## fluorinated monoclinic HfO2(-111), with 18.3 F per nm², after adding 6.1 HF per nm², one impact of a neutral 50 eV Ar atom, incident along the normal, on a line that passes 1.12 Å from H 2.2 Å below the top and 0.58 Å from O 2.9 Å below the top, slab at 0 K, depths below the host's highest atom, negative above it
r2SCAN molecular dynamics results
remark: one trajectory, not a mean
depth z of the projectile 0.8 fs into the simulation: -3.50 Å
depth z of the projectile 5 fs into the simulation: -2.85 Å
depth z of the projectile 9.2 fs into the simulation: -2.20 Å
depth z of the projectile 13.4 fs into the simulation: -1.55 Å
depth z of the projectile 17.6 fs into the simulation: -0.90 Å
depth z of the projectile 21.8 fs into the simulation: -0.25 Å

## Cl-covered α-cristobalite SiO₂(101) (4.9 Cl atoms/nm²), one impact of a neutral 25 eV Ar atom, incident along the normal, on a line that passes 1.52 Å from Cl 1.5 Å above the top and 1.48 Å from Si 0.5 Å below the top, slab at 0 K, depths below the host's highest atom, negative above it
r2SCAN molecular dynamics results
remark: one trajectory, not a mean
depth z of the projectile 1.2 fs into the simulation: -4.85 Å
depth z of the projectile 7.1 fs into the simulation: -4.20 Å
depth z of the projectile 13 fs into the simulation: -3.56 Å
depth z of the projectile 19 fs into the simulation: -2.92 Å
depth z of the projectile 25.3 fs into the simulation: -2.33 Å
depth z of the projectile 26.7 fs into the simulation: -2.21 Å

## Si(111)-H (one H per top Si atom) with Br substituted for H at 5.2 nm⁻², one impact of a neutral 25 eV Ar atom, incident along the normal, on a line that passes 0.73 Å from Br 2.2 Å above the top and 0.72 Å from Si at the top, slab at 0 K, depths below the host's highest atom, negative above it
r2SCAN molecular dynamics results
remark: one trajectory, not a mean
depth z of the projectile 39.4 fs into the simulation: -3.30 Å
depth z of the projectile 49.8 fs into the simulation: -3.40 Å
depth z of the projectile 62.9 fs into the simulation: -3.75 Å
depth z of the projectile 76.1 fs into the simulation: -4.32 Å
depth z of the projectile 87.1 fs into the simulation: -4.84 Å
depth z of the projectile 98.1 fs into the simulation: -5.36 Å